DFT-HSE06 predicts that CsRbLi2Cl4 (Amm2) has an average volume per atom of 28.7 Å³/atom.